Compound  System  Theory  Remark  Result
a-InGaZnO4 (cooling rate 3 K/ps)  O atom (bonded to 1 Ga and 2 Zn; to 1 In, 1 Ga and 2 Zn without the defect; 1.67 Å from the defect) at interstitial H (charge +1; as a hydroxyl; nearest metals Ga at 2.4 Å, In at 2.6 Å, Zn at 2.7 Å, Zn at 2.7 Å and Ga at 2.9 Å)  r²SCAN  such values missed their lab check; a learned potential made the glass  quadrupole coupling C_Q of ¹⁷O 3.76 MHz; field-gradient asymmetry η 0.87
amorphous In-Ga-Zn-O (In:Ga:Zn = 1:1:2)  O atom (bonded to 1 Ga and 3 Zn; 3.43 Å from the defect) at an O vacancy (charge 0; the missing O was bonded to 1 In, 1 Ga and 2 Zn; nearest metals Ga at 1.7 Å, Zn at 1.7 Å, In at 1.8 Å, Zn at 2.3 Å and In at 3.4 Å)  HSE06 on r2SCAN geometries  such values missed their lab check; a learned potential made the glass; the sign means little, as η is near 1  quadrupole coupling C_Q of ¹⁷O 1.61 MHz
amorphous ternary oxide containing indium and gallium in a mole ratio of 3 to 1  O atom (bonded to 3 In; to 4 In without the defect; 3.52 Å from the defect) at interstitial H (charge -1; as H on metal; nearest metals In at 1.9 Å, In at 2.0 Å, Ga at 3.0 Å, In at 3.1 Å and In at 3.4 Å)  HSE06 on r2SCAN geometries  such values missed their lab check; a learned potential made the glass; usually not the lowest form at this charge; includes a lasting rearrangement of the glass  quadrupole coupling C_Q of ¹⁷O -3.73 MHz
amorphous In-Ga-Zn-O (In:Ga:Zn = 1:3:2)  O atom (bonded to 1 Ga and 2 Zn; 1.62 Å from the defect) at interstitial H (charge +1; as a hydroxyl; nearest metals Ga at 2.5 Å, Zn at 2.6 Å, Zn at 2.6 Å, Zn at 2.7 Å and Zn at 2.7 Å)  LAK on r2SCAN geometries  such values missed their lab check; a learned potential made the glass  quadrupole coupling C_Q of ¹⁷O 2.94 MHz